Relaxed structures from a DFT study of Ca on Al's site next to F on O's site in Al2O3 (R-3c)

They can include metastable forms and reference structures, such as a clean host or a free molecule. Learned potentials proposed many of the starting structures, and made any amorphous part.

A periodic cell (Al75CaFO113), relaxed in DD-r2SCAN (32.2% exact exchange):
190
Lattice="4.7188 10.8976 -4.2966 7.0782 -9.5354 -4.2966 -11.797 -1.3622 -4.2966" pbc="T T T"
O -0.724 -1.472 -11.815
O 1.622 0.106 -11.822
O -0.911 1.363 -11.812
Al -0.006 0.007 -10.983
Al -0.008 -2.704 -10.516
Al -2.366 1.364 -10.503
Al 2.355 1.364 -10.511
O -1.664 -5.333 -9.674
O -3.808 -4.079 -9.662
O 0.913 -4.063 -9.686
O -1.638 -2.831 -9.662
O 3.086 -2.789 -9.699
O 5.435 -1.259 -9.657
O -3.998 -1.248 -9.657
O 0.72 -1.242 -9.671
O -1.446 0.003 -9.662
O 3.269 0.012 -9.674
O -3.999 1.254 -9.653
O 0.722 1.255 -9.675
O -1.643 2.833 -9.663
O 3.074 2.845 -9.673
O -3.808 4.087 -9.654
O 0.9 4.081 -9.668
O -1.641 5.335 -9.663
O 5.424 1.238 -9.65
Al -0.077 -5.397 -8.879
Al -4.717 -5.45 -8.83
Al -2.363 -1.352 -8.83
Al 7.073 -1.359 -8.826
Al 2.352 -1.307 -8.835
Al -4.72 2.725 -8.828
Al -0.009 2.72 -8.838
Al 4.709 2.731 -8.814
Al -2.368 6.808 -8.839
Al -4.724 -8.173 -8.359
Al 2.447 -3.941 -8.449
Al -4.721 0.002 -8.351
Al -0.007 0.004 -8.361
Al 4.724 0.007 -8.355
Al 9.435 0.002 -8.351
Al -2.357 4.085 -8.356
Al -4.72 8.177 -8.362
Al -2.392 -4.066 -8.347
Al 2.339 4.087 -8.337
F 1.367 -5.118 -7.587
O -0.953 -9.557 -7.528
O -3.081 -8.277 -7.525
O -5.443 -6.698 -7.517
O -0.659 -6.658 -7.491
O -3.27 -5.45 -7.516
O -5.435 -4.196 -7.517
O -0.756 -4.191 -7.508
O 3.992 -4.186 -7.518
O -3.091 -2.603 -7.513
O 1.641 -2.585 -7.538
O 6.36 -2.599 -7.516
O -5.635 -1.365 -7.525
O -0.917 -1.36 -7.52
O 3.805 -1.357 -7.522
O 8.525 -1.359 -7.512
O -3.085 -0.101 -7.506
O 1.634 -0.098 -7.525
O 6.358 -0.102 -7.514
O -5.442 1.481 -7.501
O -0.72 1.468 -7.533
O 3.99 1.473 -7.516
O 8.73 1.456 -7.485
O -3.278 2.731 -7.503
O 1.444 2.718 -7.521
O 6.151 2.735 -7.504
O -5.445 3.976 -7.504
O -0.718 3.975 -7.527
O 3.962 3.976 -7.487
O 8.714 3.97 -7.505
O -7.8 5.562 -7.513
O -3.09 5.552 -7.512
O 1.627 5.563 -7.505
O -5.636 6.819 -7.529
O -0.921 6.785 -7.522
O -3.084 8.058 -7.526
Ca 2.35 -6.82 -6.939
Al -7.086 -6.815 -6.686
Al -2.375 -6.818 -6.678
Al -4.728 -2.721 -6.679
Al -0.001 -2.714 -6.689
Al 4.727 -2.718 -6.673
Al 9.435 -2.713 -6.684
Al -7.079 1.34 -6.692
Al -2.348 1.372 -6.682
Al 2.365 1.363 -6.681
Al 7.077 1.377 -6.685
Al -0.002 5.438 -6.677
Al 4.725 5.444 -6.681
Al -4.731 5.456 -6.72
Al -2.356 9.532 -6.69
Al 2.347 -9.563 -6.184
Al -4.729 -5.452 -6.205
Al 4.746 -5.45 -6.185
Al -7.089 -1.377 -6.223
Al -2.364 -1.361 -6.204
Al 2.367 -1.359 -6.21
Al 7.078 -1.35 -6.204
Al -9.445 2.722 -6.218
Al -4.71 2.73 -6.197
Al 0.019 2.721 -6.223
Al 4.72 2.73 -6.203
Al -2.343 6.817 -6.222
Al 2.361 6.809 -6.196
Al 7.077 6.805 -6.204
Al -0.115 -5.435 -6.081
O 5.657 -6.815 -5.356
O 7.814 -5.557 -5.361
O -8.723 -3.977 -5.368
O -4.005 -3.98 -5.365
O 0.723 -3.98 -5.386
O 5.454 -3.961 -5.367
O -6.172 -2.736 -5.382
O -1.448 -2.727 -5.368
O 3.275 -2.714 -5.368
O -8.721 -1.476 -5.378
O -3.999 -1.483 -5.372
O 0.726 -1.479 -5.38
O 5.443 -1.466 -5.371
O -6.375 0.096 -5.423
O -1.627 0.105 -5.371
O 3.085 0.11 -5.378
O -8.519 1.374 -5.361
O 0.924 1.358 -5.377
O 5.632 1.368 -5.364
O -1.601 2.608 -5.42
O 3.084 2.613 -5.364
O 0.735 4.198 -5.38
O 5.44 4.2 -5.356
O -1.439 5.454 -5.373
O 3.277 5.451 -5.36
O 0.725 6.705 -5.364
O 5.442 6.702 -5.363
O 3.085 8.28 -5.37
O 0.92 9.518 -5.363
O 3.078 -8.148 -5.283
O 0.817 -6.747 -5.28
O -1.709 -5.549 -5.343
O 3.152 -5.505 -5.292
O -3.813 1.376 -5.326
O -6.319 2.654 -5.284
O -3.999 4.204 -5.315
Al 4.712 -8.181 -4.524
Al -2.383 -4.067 -4.509
Al 2.378 -4.084 -4.517
Al -9.45 -0.011 -4.538
Al -4.749 -0.046 -4.53
Al 0.02 -0.008 -4.536
Al 4.719 0.002 -4.541
Al -2.283 4.072 -4.529
Al 2.364 4.085 -4.538
Al 4.718 8.176 -4.541
Al 2.362 -6.807 -4.112
Al -4.724 -2.76 -4.055
Al -0.002 -2.726 -4.056
Al 4.724 -2.723 -4.053
Al -7.117 1.324 -4.07
Al -2.307 1.336 -4.069
Al 2.359 1.36 -4.064
Al 0.032 5.477 -4.055
Al 4.716 5.451 -4.058
O -5.586 0.967 -3.26
O -2.775 2.854 -3.263
O 1.642 -5.331 -3.207
O -0.912 -4.093 -3.225
O 3.814 -4.061 -3.19
O -3.078 -2.84 -3.22
O 1.632 -2.835 -3.227
O -5.435 -1.359 -3.204
O -0.723 -1.257 -3.225
O 3.995 -1.252 -3.225
O -3.274 0.004 -3.215
O 1.459 -0.012 -3.232
O -0.677 1.234 -3.231
O 3.987 1.248 -3.235
O 1.649 2.836 -3.221
O 3.821 4.087 -3.201
O -0.827 4.15 -3.206
O 1.662 5.348 -3.227
Al -2.361 -1.359 -2.381
Al 2.357 -1.369 -2.39
Al 0.003 2.731 -2.392
Al 0.004 0 -1.914
O 0.912 -1.363 -1.081
O -1.629 -0.115 -1.07
O 0.732 1.472 -1.08

A periodic cell (Al75CaFO113, charge -2), relaxed in DD-r2SCAN (32.2% exact exchange):
190
Lattice="4.7188 10.8976 -4.2966 7.0782 -9.5354 -4.2966 -11.797 -1.3622 -4.2966" pbc="T T T"
O -0.72 -1.463 -11.818
O 1.653 0.08 -11.78
O -0.925 1.369 -11.804
Al 0.001 0.01 -10.986
Al 0.011 -2.719 -10.505
Al -2.355 1.368 -10.508
Al 2.356 1.359 -10.495
O -1.603 -5.319 -9.666
O -3.792 -4.062 -9.665
O 0.924 -4.085 -9.664
O -1.626 -2.828 -9.676
O 3.078 -2.815 -9.673
O -3.995 -1.249 -9.677
O 0.721 -1.249 -9.66
O 5.432 -1.226 -9.684
O -1.448 0 -9.67
O 3.269 0.004 -9.656
O 0.719 1.245 -9.653
O -3.989 1.251 -9.665
O 5.437 1.258 -9.669
O -1.635 2.836 -9.662
O 3.08 2.831 -9.653
O -3.8 4.086 -9.657
O 0.91 4.087 -9.663
O -1.632 5.338 -9.675
O -3.745 -6.975 -9.413
Al -4.731 -5.504 -8.963
Al 0.009 -5.45 -8.826
Al -2.358 -1.367 -8.843
Al 2.355 -1.356 -8.823
Al 7.066 -1.352 -8.84
Al -4.703 2.721 -8.821
Al 0.001 2.727 -8.83
Al 4.71 2.723 -8.83
Al -2.354 6.809 -8.844
Al -4.691 -8.188 -8.407
Al -2.37 -4.098 -8.358
Al 2.349 -4.082 -8.352
Al -4.713 -0.002 -8.361
Al -0.004 0 -8.359
Al 4.717 0.005 -8.357
Al 9.434 0.01 -8.358
Al -2.354 4.091 -8.357
Al 2.356 4.088 -8.358
Al -4.719 8.174 -8.356
O 6.293 -2.508 -7.562
O -0.905 -9.546 -7.514
O -3.069 -8.336 -7.456
O -5.437 -6.696 -7.523
O -0.732 -6.706 -7.517
O -3.254 -5.413 -7.47
O 1.425 -5.448 -7.513
O -5.446 -4.186 -7.521
O -0.725 -4.195 -7.517
O 3.904 -4.131 -7.46
O -3.083 -2.612 -7.527
O 1.613 -2.598 -7.525
O -5.62 -1.369 -7.528
O -0.918 -1.37 -7.534
O 8.523 -1.352 -7.52
O 3.783 -1.337 -7.511
O -3.085 -0.117 -7.538
O 1.625 -0.093 -7.505
O 6.355 -0.07 -7.527
O -5.414 1.471 -7.518
O -0.72 1.469 -7.525
O 3.999 1.473 -7.526
O 8.712 1.478 -7.516
O -3.259 2.721 -7.514
O 1.442 2.728 -7.514
O 6.16 2.732 -7.516
O -5.405 3.987 -7.511
O -0.722 3.976 -7.513
O 4 3.978 -7.525
O 8.683 3.979 -7.487
O -7.769 5.582 -7.52
O -3.086 5.57 -7.539
O 1.626 5.552 -7.507
O -5.622 6.815 -7.513
O -0.914 6.823 -7.545
O -3.082 8.069 -7.525
Al -7.067 -6.81 -6.692
Al -2.378 -6.819 -6.694
Al 2.317 -6.829 -6.675
Al -4.722 -2.736 -6.693
Al -0.012 -2.724 -6.685
Al 9.46 -2.723 -6.698
Al -2.352 1.341 -6.686
Al -7.045 1.361 -6.685
Al 2.367 1.382 -6.676
Al 7.084 1.374 -6.684
Al 4.717 5.447 -6.679
Al -4.699 5.456 -6.672
Al -0.018 5.462 -6.666
Al -2.363 9.541 -6.683
F 6.887 -4.526 -6.6
Al 4.681 -2.694 -6.65
Al -4.714 -5.447 -6.257
Al 2.354 -9.542 -6.207
Al -0.019 -5.448 -6.207
Al 4.624 -5.421 -6.211
Al -7.08 -1.364 -6.211
Al -2.373 -1.384 -6.227
Al 7.073 -1.352 -6.222
Al 2.331 -1.341 -6.202
Al -9.373 2.708 -6.185
Al -4.691 2.738 -6.188
Al -0.007 2.726 -6.2
Al 4.737 2.733 -6.216
Al -2.371 6.842 -6.232
Al 2.355 6.803 -6.199
Al 7.083 6.809 -6.199
O -1.465 5.509 -5.451
O 3.057 -8.071 -5.352
O 0.89 -6.815 -5.372
O -1.639 -5.564 -5.357
O 3.02 -5.555 -5.356
O -8.716 -3.972 -5.369
O -4.003 -3.977 -5.37
O 0.71 -3.976 -5.367
O -6.171 -2.724 -5.381
O -1.46 -2.742 -5.383
O -8.711 -1.475 -5.366
O -4.003 -1.485 -5.38
O 0.699 -1.473 -5.375
O 5.435 -1.451 -5.373
O -6.338 0.096 -5.378
O -1.661 0.067 -5.42
O 3.083 0.123 -5.367
O -8.463 1.337 -5.357
O -3.818 1.339 -5.375
O 5.642 1.369 -5.372
O -1.648 2.566 -5.385
O 3.115 2.621 -5.415
O -3.967 4.211 -5.352
O 5.47 4.202 -5.378
O 3.31 5.451 -5.393
O 0.716 6.708 -5.37
O 5.454 6.709 -5.363
O 3.075 8.274 -5.36
O 0.905 9.532 -5.374
O 5.54 -6.731 -5.284
O 5.28 -3.934 -5.268
O 3.217 -2.671 -5.34
O 0.905 1.375 -5.339
O -6.321 2.614 -5.349
O 0.723 4.181 -5.334
Al 4.712 -8.145 -4.532
Al -2.373 -4.095 -4.533
Al 2.345 -4.067 -4.524
Al -9.447 -0.005 -4.524
Al -4.731 -0.021 -4.534
Al -0.044 -0.028 -4.529
Al 4.73 0.004 -4.534
Al -2.28 4.114 -4.493
Al 2.421 4.1 -4.525
Al 4.718 8.181 -4.533
Al 2.348 -6.802 -4.052
Al -4.719 -2.73 -4.071
Al -0.011 -2.749 -4.058
Al -2.416 1.335 -4.069
Al -7.083 1.353 -4.06
Al 2.397 1.356 -4.059
Al 4.761 5.469 -4.052
Al 4.704 -2.721 -4.024
Al -0.07 5.466 -4.016
O -0.855 1.018 -3.27
O 1.929 2.863 -3.255
O 1.782 5.372 -3.3
O 1.622 -5.334 -3.217
O -0.923 -4.103 -3.225
O 3.776 -4.082 -3.19
O -3.088 -2.844 -3.223
O 1.624 -2.836 -3.215
O -5.454 -1.266 -3.229
O -0.724 -1.34 -3.208
O 3.988 -1.246 -3.212
O -3.314 -0.035 -3.229
O 1.442 0.006 -3.222
O -5.466 1.232 -3.213
O 4.04 1.237 -3.231
O -3.163 2.78 -3.206
O 3.933 4.124 -3.203
Ca -0.082 2.879 -2.682
Al -2.356 -1.37 -2.391
Al 2.341 -1.355 -2.381
Al -0.015 0.02 -1.902
O 0.912 -1.369 -1.073
O -1.66 -0.117 -1.064
O 0.722 1.385 -0.988

A periodic cell (Al75CaFO113, charge +1, net moment 1 μB), relaxed in r2SCAN:
190
Lattice="4.7594 10.9914 -4.332 7.1392 -9.6175 -4.332 -11.8986 -1.3739 -4.332" pbc="T T T"
O -0.729 -1.485 -11.907
O 1.651 0.11 -11.905
O -0.928 1.366 -11.902
Al 0.002 -0.005 -11.065
Al 0.013 -2.74 -10.588
Al -2.368 1.378 -10.58
Al 2.37 1.377 -10.583
O -3.846 -4.16 -9.789
O 5.468 -1.247 -9.773
O 3.285 0.001 -9.75
O 5.482 1.272 -9.759
O -1.648 2.862 -9.753
O 3.105 2.859 -9.752
O -3.834 4.12 -9.761
O 0.921 4.121 -9.757
O -1.652 5.382 -9.763
O -1.618 -5.381 -9.697
O 0.917 -4.112 -9.742
O -1.651 -2.86 -9.748
O 3.101 -2.86 -9.741
O -4.029 -1.251 -9.746
O 0.722 -1.26 -9.741
O -1.461 -0.002 -9.741
O -4.021 1.265 -9.743
O 0.721 1.264 -9.748
Al 7.151 -1.313 -8.996
Al -4.749 -5.519 -8.9
Al 0.021 -5.498 -8.891
Al -2.366 -1.375 -8.894
Al 2.36 -1.373 -8.906
Al -4.756 2.754 -8.915
Al -0.001 2.756 -8.906
Al 4.747 2.757 -8.907
Al -2.38 6.864 -8.917
Al 4.699 0.009 -8.461
Al -4.769 -8.255 -8.384
Al -2.356 -4.138 -8.41
Al 2.368 -4.104 -8.432
Al -4.756 -0.001 -8.402
Al -0.009 0.01 -8.417
Al 9.529 -0.006 -8.42
Al -2.375 4.126 -8.423
Al 2.372 4.131 -8.417
Al -4.761 8.242 -8.422
O 6.384 -0.025 -7.669
O -0.923 -9.617 -7.58
O -3.112 -8.353 -7.584
O -5.494 -6.758 -7.598
O -0.718 -6.76 -7.569
O -3.303 -5.505 -7.592
O 1.468 -5.483 -7.578
O 4.106 -4.252 -7.609
O -5.485 -4.243 -7.599
O -0.72 -4.23 -7.564
O -3.112 -2.648 -7.601
O 1.652 -2.638 -7.57
O -5.678 -1.373 -7.576
O -0.923 -1.375 -7.578
O 8.578 -1.378 -7.58
O 3.795 -1.347 -7.575
O -3.105 -0.117 -7.579
O 1.634 -0.105 -7.576
O -5.474 1.474 -7.579
O -0.737 1.488 -7.576
O 4.021 1.488 -7.588
O 8.785 1.479 -7.577
O 1.46 2.737 -7.602
O 6.217 2.744 -7.583
O -3.299 2.752 -7.58
O -5.491 4.002 -7.595
O -0.727 4.008 -7.591
O 4.032 4.009 -7.586
O 8.786 4.008 -7.584
O -7.827 5.619 -7.578
O -3.14 5.609 -7.613
O 1.648 5.615 -7.588
O -5.676 6.88 -7.579
O -0.936 6.864 -7.597
O -3.116 8.134 -7.591
O 6.249 -2.237 -7.528
Al -4.779 5.494 -6.763
Al -2.381 9.614 -6.765
Al -7.144 -6.87 -6.739
Al -2.374 -6.871 -6.736
Al 2.351 -6.876 -6.747
Al -4.755 -2.75 -6.739
Al -0.004 -2.747 -6.731
Al 4.674 -2.698 -6.695
Al 9.586 -2.736 -6.73
Al -7.121 1.345 -6.739
Al -2.383 1.372 -6.741
Al 2.374 1.381 -6.741
Al 7.155 1.419 -6.705
Al -0.004 5.499 -6.696
Al 4.759 5.497 -6.74
Al 2.377 -9.599 -6.275
Al -4.757 -5.497 -6.251
Al 2.349 -1.349 -6.252
Al -4.784 2.729 -6.279
Al 0.007 2.748 -6.269
Al 4.753 2.747 -6.256
Al -9.451 2.756 -6.255
Al -2.399 6.866 -6.287
Al 2.379 6.876 -6.27
Al -0.007 -5.488 -6.246
Al 4.686 -5.545 -6.213
Al -7.141 -1.384 -6.246
Al -2.377 -1.373 -6.249
Al 7.17 -1.361 -6.169
Al 7.136 6.869 -6.25
O 7.867 -5.62 -5.46
O 5.543 -4.032 -5.532
O 0.78 4.195 -5.473
O -1.55 5.451 -5.497
O 0.722 6.854 -5.504
O 3.106 -8.121 -5.42
O 0.919 -6.867 -5.414
O 5.681 -6.886 -5.399
O -1.655 -5.606 -5.416
O 3.084 -5.598 -5.408
O -8.788 -4.012 -5.426
O -4.031 -4.01 -5.429
O 0.73 -4.007 -5.409
O -6.216 -2.754 -5.423
O -1.457 -2.748 -5.42
O 3.3 -2.746 -5.416
O -8.791 -1.489 -5.408
O -4.03 -1.486 -5.426
O 0.722 -1.485 -5.409
O 5.482 -1.468 -5.358
O -6.408 0.104 -5.416
O -1.651 0.117 -5.41
O 3.104 0.112 -5.41
O -8.593 1.362 -5.407
O -3.837 1.379 -5.419
O 0.917 1.369 -5.414
O 5.688 1.374 -5.417
O -6.407 2.627 -5.405
O -1.652 2.646 -5.399
O 3.113 2.626 -5.417
O -4.097 4.23 -5.443
O 5.501 4.226 -5.432
O 3.32 5.496 -5.428
O 5.495 6.755 -5.417
O 3.108 8.357 -5.411
O 0.931 9.656 -5.433
Al -2.491 4.115 -4.704
Al 4.75 -8.259 -4.565
Al -2.384 -4.119 -4.576
Al 2.366 -4.113 -4.557
Al -9.505 -0.01 -4.557
Al -4.755 -0.006 -4.585
Al -0.001 -0.001 -4.569
Al 4.75 0.02 -4.554
Al 2.399 4.125 -4.583
Al 4.763 8.23 -4.571
Al 2.374 -6.869 -4.089
Al -4.761 -2.758 -4.091
Al -0.005 -2.753 -4.087
Al 4.76 -2.719 -4.057
Al -7.142 1.375 -4.092
Al -2.38 1.373 -4.086
Al 2.377 1.371 -4.095
Al 4.759 5.479 -4.093
Ca -0.03 5.569 -3.831
O -0.92 -4.121 -3.252
O 3.854 -4.122 -3.275
O 1.654 -2.86 -3.251
O -3.097 -2.84 -3.281
O -5.486 -1.262 -3.257
O -3.302 0.009 -3.255
O -5.494 1.26 -3.252
O -3.134 2.872 -3.26
O 3.912 4.061 -3.263
O 1.654 -5.382 -3.249
O -0.729 -1.272 -3.245
O 4.022 -1.259 -3.234
O 1.456 -0.004 -3.242
O -0.727 1.238 -3.23
O 4.029 1.25 -3.246
O 1.645 2.849 -3.245
F -0.977 3.815 -3.19
O 1.931 5.362 -3.203
Al -2.385 -1.373 -2.418
Al 2.379 -1.377 -2.401
Al 0.086 2.604 -2.313
Al -0.007 -0.054 -1.918
O 0.925 -1.391 -1.079
O -1.649 -0.116 -1.076
O 0.732 1.438 -1.05

A periodic cell (Al75CaFO113), relaxed in r2SCAN:
190
Lattice="4.7594 10.9914 -4.332 7.1392 -9.6175 -4.332 -11.8986 -1.3739 -4.332" pbc="T T T"
O -0.73 -1.485 -11.912
O 1.636 0.107 -11.92
O -0.919 1.375 -11.91
Al -0.006 0.007 -11.076
Al -0.007 -2.728 -10.601
Al -2.387 1.376 -10.588
Al 2.375 1.376 -10.595
O -1.679 -5.378 -9.754
O 0.922 -4.098 -9.766
O 3.113 -2.812 -9.778
O 0.726 -1.253 -9.751
O 3.297 0.012 -9.754
O 0.729 1.266 -9.754
O 3.1 2.87 -9.753
O -3.84 -4.114 -9.741
O -1.652 -2.856 -9.742
O -4.032 -1.259 -9.736
O 5.482 -1.269 -9.737
O -1.458 0.003 -9.741
O 5.471 1.249 -9.729
O -4.033 1.264 -9.732
O -1.657 2.857 -9.742
O -3.841 4.122 -9.733
O 0.908 4.116 -9.748
O -1.655 5.381 -9.742
Al -0.078 -5.443 -8.954
Al -4.758 -5.497 -8.905
Al -2.383 -1.364 -8.905
Al 7.135 -1.37 -8.9
Al 2.373 -1.318 -8.91
Al -4.76 2.749 -8.902
Al -0.009 2.743 -8.913
Al 4.749 2.755 -8.888
Al -2.388 6.866 -8.914
Al 2.47 -3.975 -8.518
Al -4.765 -8.243 -8.426
Al -2.412 -4.102 -8.414
Al -4.761 0.002 -8.418
Al -0.007 0.004 -8.428
Al 4.765 0.007 -8.422
Al 9.516 0.002 -8.417
Al -2.377 4.12 -8.423
Al 2.359 4.122 -8.403
Al -4.761 8.248 -8.429
O -0.96 -9.638 -7.59
O -3.107 -8.348 -7.587
O -5.49 -6.755 -7.579
O -0.666 -6.715 -7.553
O -3.298 -5.496 -7.577
F 1.384 -5.166 -7.648
O -5.482 -4.232 -7.578
O -0.761 -4.229 -7.571
O 4.028 -4.222 -7.58
O -3.118 -2.626 -7.575
O 1.656 -2.607 -7.6
O 6.415 -2.622 -7.578
O -5.684 -1.377 -7.587
O -0.925 -1.372 -7.582
O 3.838 -1.368 -7.584
O 8.599 -1.371 -7.574
O -3.112 -0.102 -7.567
O 1.648 -0.099 -7.587
O 6.413 -0.103 -7.575
O -5.488 1.494 -7.563
O -0.726 1.48 -7.595
O 4.024 1.486 -7.578
O 1.456 2.742 -7.582
O -3.306 2.755 -7.565
O 6.204 2.759 -7.566
O -5.492 4.01 -7.567
O -0.724 4.009 -7.589
O 8.79 4.004 -7.567
O -7.868 5.61 -7.575
O -3.116 5.6 -7.575
O 1.641 5.611 -7.567
O -0.929 6.844 -7.584
O -5.685 6.878 -7.591
O -3.111 8.128 -7.588
O 8.805 1.469 -7.546
O 3.997 4.01 -7.548
Ca 2.372 -6.882 -6.993
Al -4.772 5.503 -6.778
Al -7.147 -6.873 -6.744
Al -2.396 -6.876 -6.734
Al -4.769 -2.744 -6.736
Al -0.001 -2.739 -6.746
Al 4.768 -2.741 -6.73
Al 9.517 -2.737 -6.741
Al -7.14 1.351 -6.75
Al -2.368 1.384 -6.74
Al 2.385 1.375 -6.738
Al 7.138 1.388 -6.742
Al -0.003 5.485 -6.733
Al 4.766 5.491 -6.738
Al -2.376 9.614 -6.747
Al -4.77 -5.498 -6.253
Al -7.15 -1.389 -6.272
Al -2.384 -1.372 -6.253
Al 2.388 -1.371 -6.259
Al 7.139 -1.362 -6.253
Al -9.526 2.745 -6.267
Al 0.019 2.745 -6.272
Al 4.761 2.753 -6.252
Al -2.363 6.876 -6.271
Al 7.138 6.863 -6.253
Al 2.368 -9.643 -6.233
Al 4.784 -5.497 -6.234
Al -4.751 2.754 -6.245
Al 2.381 6.867 -6.245
Al -0.116 -5.485 -6.127
O -6.43 0.097 -5.467
O -1.616 2.63 -5.464
O 5.705 -6.874 -5.4
O -1.723 -5.597 -5.386
O 7.881 -5.605 -5.406
O -8.798 -4.011 -5.412
O -4.04 -4.014 -5.409
O 0.729 -4.015 -5.43
O 5.5 -3.996 -5.411
O -6.225 -2.759 -5.427
O -1.461 -2.751 -5.412
O 3.303 -2.738 -5.412
O -8.796 -1.488 -5.422
O -4.033 -1.495 -5.416
O 0.732 -1.492 -5.425
O 5.49 -1.479 -5.415
O -1.641 0.106 -5.415
O 3.112 0.111 -5.423
O -8.592 1.386 -5.405
O -3.846 1.388 -5.371
O 0.932 1.369 -5.421
O 5.68 1.38 -5.408
O 3.111 2.636 -5.408
O -4.032 4.241 -5.36
O 0.742 4.234 -5.424
O 5.486 4.236 -5.4
O -1.451 5.501 -5.418
O 3.305 5.498 -5.404
O 0.731 6.763 -5.408
O 5.488 6.759 -5.407
O 3.111 8.351 -5.414
O 0.928 9.6 -5.407
O 3.105 -8.217 -5.326
O 0.826 -6.807 -5.324
O 3.177 -5.553 -5.336
O -6.373 2.677 -5.328
Al 4.752 -8.252 -4.564
Al 2.398 -4.119 -4.556
Al -9.531 -0.011 -4.578
Al -4.79 -0.045 -4.569
Al 0.019 -0.008 -4.575
Al 4.759 0.002 -4.58
Al -2.304 4.107 -4.568
Al 2.383 4.12 -4.577
Al 4.758 8.247 -4.581
Al -2.404 -4.101 -4.547
Al 2.383 -6.866 -4.144
Al -4.765 -2.783 -4.086
Al -0.003 -2.749 -4.088
Al 4.765 -2.746 -4.084
Al -7.177 1.337 -4.101
Al -2.328 1.349 -4.1
Al 2.379 1.372 -4.096
Al 0.032 5.523 -4.086
Al 4.756 5.498 -4.089
O -0.92 -4.128 -3.251
O 1.646 -2.859 -3.254
O -0.729 -1.268 -3.252
O 4.029 -1.263 -3.252
O 1.471 -0.012 -3.259
O -5.631 0.978 -3.287
O -0.684 1.245 -3.257
O 4.021 1.259 -3.262
O -2.803 2.879 -3.291
O 1.676 5.393 -3.253
O 1.656 -5.377 -3.233
O 3.846 -4.096 -3.216
O -3.105 -2.865 -3.246
O -5.482 -1.369 -3.23
O -3.302 0.004 -3.241
O 1.663 2.861 -3.247
O 3.854 4.121 -3.228
O -0.835 4.185 -3.233
Al -2.382 -1.371 -2.403
Al 2.378 -1.381 -2.412
Al 0.003 2.755 -2.414
Al 0.003 0.001 -1.927
O 0.92 -1.375 -1.09
O -1.643 -0.116 -1.079
O 0.738 1.485 -1.089
